{"compound": "Si dangling bond (backed by three O) with added H near the interface of SiO2 on Si(001) (model 4)", "system": "3.8 Å from interface 1 on the amorphous SiO₂ side", "method": "r2SCAN", "remark": "one site in one model; a lower structure may be missing; the same calculation in HSE06 missed its lab check", "binding energy (positive if bound) relative to interstitial H 4.5 Å into the amorphous SiO2 (Fermi level at the VBM of Si) [eV]": 1.84, "binding energy (positive if bound) relative to interstitial H 4.5 Å into the amorphous SiO2 (Fermi level at mid-gap of Si) [eV]": 2.59, "binding energy (positive if bound) relative to interstitial H 4.5 Å into the amorphous SiO2 (Fermi level at the CBM of Si) [eV]": 3.35}